Computed values

Ca2Ag3 [Cmce] by r2SCAN -> CIELAB lightness L* 90, a* coordinate in CIELAB color space -1, color parameter b* 4, chroma in the CIE L*a*b* colour space 4
Ir2CuAl8 [Immm] by r2SCAN -> mean Bader atomic volume of iridium 37.5 Å^3, mean Bader atomic volume of copper 15.7 Å^3, mean Bader atomic volume of aluminum 9.2 Å^3
Y6MnAs2 [P-62m] by r2SCAN+rVV10 -> density of states at the Fermi energy 0.31 per eV per atom
LaY4Al5 [P4/mmm] by r2SCAN -> nearest-neighbour Y–Al distance 3.10 angstrom, nearest-neighbour La–Al distance 3.30 angstrom
trigonal Cs3Cu2HgCl9 [P-3m1] by r2SCAN+U+rVV10 -> DOS(E_F) (with SOC) 0.23 per eV per atom
orthorhombic RbMg(NH)(NH2) [Pnma] by r2SCAN+rVV10 -> formation enthalpy -0.61 eV per atom
cubic TiCrFeAl [F-43m] by r2SCAN -> shear modulus G 110 GPa, Young's modulus E 262 GPa, Poisson's ratio (μ) 0.19, density 5.71 g/cm³, B 143 GPa, universal anisotropy index A^U 0.14
Li4MnPdO6 [C2] by r2SCAN+U -> m_e* at 9° from [101] 1.1 m_0, electron effective mass m_e* along the b direction 1.8 m_0, m_e* at 9° from [10−1] 4.0 m_0
ScHf6N8 [Fm-3m] by r2SCAN -> Bader partial charge averaged over Sc sites 1.82 e, Bader partial charge averaged over Hf sites 2.21 e, Bader partial charge averaged over N sites -1.88 e
Sr2NiCu3Sb4 [P-4m2] by r2SCAN -> absorptive part of the interband relative permittivity at 3 eV 10, absorptive part of the interband relative permittivity at 5 eV 7.7
tetragonal PtAu2 [I4/mmm] by r2SCAN -> ratio of absorption cross-section to particle volume for a small sphere suspended in water at wavelengths of 400 to 700 nm 19 μm²/μm³, ratio of absorption cross-section to particle volume for a small sphere suspended in water at wavelengths of 700 to 1350 nm 4.6 μm²/μm³
tetragonal Ag2CuSnTe4 [I-42m] by r2SCAN+rVV10 -> bulk elastic modulus 50 GPa
rhombohedral TmHIBr [R3m] by r2SCAN+rVV10 (remark: 4f levels left out) -> energy above hull (E_hull) 9 meV atom⁻¹, density 6.71 g/cm³, SOC-corrected formation energy -1.529 eV per atom
triclinic Fe2(NH3)10OCl4·8NH3 [P-1] by r2SCAN+U+rVV10 -> maximum local spin magnetic moment μ_spin within a sphere 3.74 Bohr magnetons
rhombohedral Sc2AuAl3 [R-3m] by r2SCAN -> ħω_p (intraband, unscreened) 4.82 eV, smallest eigenvalue of the unscreened plasma frequency tensor 4.65 eV, lowest-energy plasmon 15.09 eV, localized surface plasmon resonance quality factor −ε_1/ε_2 at 633 nm 0.25, solar-weighted absorptance of an optically thick sample 41 %, daylight transmittance of a 10 nm film 30 %
tetragonal Sr2RhPdN [P4/mmm] by HSE06 -> calculated bandgap 0.00 eV
monoclinic La2Cr2Si2N [C2/m] by r2SCAN -> magnitude of the N quadrupole coupling constant 0.272 MHz, maximum nitrogen nuclear quadrupole resonance (NQR) frequency 0.244 MHz
trigonal Ba3YNb2O9 [P-3m1] by r2SCAN -> 5d-projected local density of states at the Fermi level per eV per barium atom 0.051, 4d-projected local density of states at the Fermi level per eV per yttrium atom 0.22, 4d-projected local density of states at the Fermi level per eV per niobium atom 0.94, 2p-projected local density of states at the Fermi level per eV per oxygen atom 0.033
tetragonal Sc3Ru2Ga [P4/mmm] by r2SCAN -> CIELAB lightness L* 74, a* coordinate in CIELAB color space 0.00, color parameter b* 3, chroma in the CIE L*a*b* colour space 3
orthorhombic Y4PTe3 [Cmmm] by r2SCAN+rVV10 -> absorptive part of the interband relative permittivity at 3 eV 5.0, absorptive part of the interband relative permittivity at 5 eV 9.5
trigonal Ra3EuNb2O9 [P-3m1] by r2SCAN+U -> Curie point T_c 1.0 K, MFA critical temperature T_c 1.3 K, Weiss constant θ 1.3 K, magnon band width 0.13 meV, spin-wave stiffness 0.84 meV Å², A_ex 0.01 pJ/m
monoclinic CsKZnI4 [P21/m] by r2SCAN+rVV10 -> calculated smallest same-k valence-to-conduction gap with SOC 3.41 eV
orthorhombic RbVBr5 [Imm2] by r2SCAN+U+rVV10 -> formation enthalpy -1.05 eV per atom
rhombohedral CrTi4Se8 [R-3m] by r2SCAN -> magnetisation μ_0M 0.23 T, spin polarization ratio at the Fermi level 64 %